Simulation summary

compound; case; functional; remark; log10(k_des/s⁻¹) at 200 °C; log10(k_des/s⁻¹) at 300 °C; log10(k_des/s⁻¹) at 400 °C
CH2CCHCCH adsorbed on Ni/Si-terminated NiSi(111); -; detailed balance with unit sticking on rev-vdW-DF2; this method missed its lab check on binding energies; -25.7; -17.7; -12.1
N₂ on the Si-terminated (111) surface of NiSi₂; -; detailed balance with unit sticking on r²SCAN+rVV10//rev-vdW-DF2; the same calculation in rev-vdW-DF2 missed its lab check on binding energies; 12.4; 12.4; 12.4
Al(CH₃)₂Cl on the Al-terminated (100) surface of RuAl; -; detailed balance with unit sticking on rev-vdW-DF2; this method missed its lab check on binding energies; 0.4; 3.6; 5.7
N₂H₄ on Ir(111); -; detailed balance with unit sticking on optB88-vdW//rev-vdW-DF2; the same calculation in rev-vdW-DF2 missed its lab check on binding energies; 0.6; 3.5; 5.4
CO₂ on W(110); -; detailed balance with unit sticking on r²SCAN+rVV10//rev-vdW-DF2; the same calculation in rev-vdW-DF2 missed its lab check on binding energies; -3.5; 0.0; 2.4
HCN adsorbed at the Si-terminated (011) face of MnP-structured RhSi, with axes b < a < c; -; detailed balance with unit sticking on optB88-vdW//rev-vdW-DF2; the same calculation in rev-vdW-DF2 missed its lab check on binding energies; 6.7; 8.4; 9.6
Co(acac)2* on the Co(0001) surface; acac: acetylacetonate; detailed balance with unit sticking on r²SCAN+rVV10//rev-vdW-DF2; "the same calculation in rev-vdW-DF2 missed its lab check on binding energies; its magnetic state may differ from rev-vdW-DF2's; may be bound too weakly, as this method favours another spin"; -7.2; -2.3; 1.2
AlCl₂I on the Al-terminated (110) surface of Al₃Ti; -; detailed balance with unit sticking on rev-vdW-DF2; this method missed its lab check on binding energies; -5.4; -1.5; 1.2
CH₃C(CH₃)NC(CH₃)O on Cu(111); -; detailed balance with unit sticking on optB88-vdW//rev-vdW-DF2; the same calculation in rev-vdW-DF2 missed its lab check on binding energies; 10.7; 12.3; 13.3
AlF on Rh(211); -; detailed balance with unit sticking on rev-vdW-DF2; this method missed its lab check on binding energies; -24.2; -17.3; -12.4
SiCl₂ on the Si-terminated (110) surface of Mo₅Si₃; -; detailed balance with unit sticking on optB88-vdW//rev-vdW-DF2; the same calculation in rev-vdW-DF2 missed its lab check on binding energies; -9.4; -4.9; -1.7
MoO₂Cl₂ on the Si-terminated (110) surface of Mo₃Si; -; detailed balance with unit sticking on r²SCAN+rVV10//rev-vdW-DF2; the same calculation in rev-vdW-DF2 missed its lab check on binding energies; -14.7; -8.9; -4.9
cyclo[CH₂CH₂CH₂CH₂CHCH] adsorbate on C54-structured TiSi₂(111) with Si termination; -; detailed balance with unit sticking on optB88-vdW//rev-vdW-DF2; the same calculation in rev-vdW-DF2 missed its lab check on binding energies; 9.4; 10.8; 11.8
WO2Cl2 adsorbed on Si-terminated tetragonal WSi2(112); -; detailed balance with unit sticking on r²SCAN+rVV10//rev-vdW-DF2; the same calculation in rev-vdW-DF2 missed its lab check on binding energies; -16.5; -10.5; -6.3
CH₃NCH₂ on the Al-terminated (110) surface of Al₃Ta; -; detailed balance with unit sticking on r²SCAN+rVV10//rev-vdW-DF2; the same calculation in rev-vdW-DF2 missed its lab check on binding energies; 1.0; 4.0; 6.0
HiPr-amd adsorbed on Al/Ni-terminated NiAl(110); HiPr-amd: N,N'-diisopropylacetamidine; detailed balance with unit sticking on rev-vdW-DF2; this method missed its lab check on binding energies; 4.6; 7.1; 8.8
MoBr3 adsorbed on Mo(111); -; detailed balance with unit sticking on RPBE//rev-vdW-DF2; "the same calculation in rev-vdW-DF2 missed its lab check on binding energies; some starts fell apart, so it may be short-lived"; -40.5; -30.3; -23.2
AlH(N(CH3)2)2 adsorbed on Al-terminated θ-CuAl2(001); -; detailed balance with unit sticking on r²SCAN+rVV10//rev-vdW-DF2; the same calculation in rev-vdW-DF2 missed its lab check on binding energies; -10.7; -5.4; -1.7
iodine adatom on Si-terminated PtSi(011) (axes chosen so that b < a < c); -; detailed balance with unit sticking on optB88-vdW//rev-vdW-DF2; the same calculation in rev-vdW-DF2 missed its lab check on binding energies; -14.6; -9.6; -6.1
CH₃CH₂CH₃ adsorbed on the Hf/N termination of HfN(100); -; detailed balance with unit sticking on optB88-vdW//rev-vdW-DF2; "the same calculation in rev-vdW-DF2 missed its lab check on binding energies; the program warned about an electronic state"; 10.9; 11.6; 12.1
N₂H₄ on Ru(0001); -; detailed balance with unit sticking on rev-vdW-DF2; this method missed its lab check on binding energies; -0.6; 2.4; 4.5
MoO2 adsorbed on Si-terminated tetragonal MoSi2(112); -; detailed balance with unit sticking on optB88-vdW//rev-vdW-DF2; the same calculation in rev-vdW-DF2 missed its lab check on binding energies; -44.2; -33.3; -25.7
CH₄ on the Ru/Si-terminated CsCl-type RuSi(110) surface; -; detailed balance with unit sticking on optB88-vdW//rev-vdW-DF2; the same calculation in rev-vdW-DF2 missed its lab check on binding energies; 11.1; 11.2; 11.2
CH₃ on the Si-terminated (111) surface of CoSi₂; -; detailed balance with unit sticking on r²SCAN+rVV10//rev-vdW-DF2; the same calculation in rev-vdW-DF2 missed its lab check on binding energies; -7.2; -3.2; -0.3